Calculated properties

Formula	Symmetry	Theory	Remark	Energy of mixing from ScInO3 and ScYO3 in the R3c structure [meV/atom]
Sc₂YInO₆	#146	GGA-PBE	doubtful: it includes the strain energy of another functional's geometry	9.293